Pb2MgZnS4 (space group Pm) by DSH → calculated band gap 3.03 eV
SnHfWS6 (space group P3m1) by LDA → calculated band gap 0.00 eV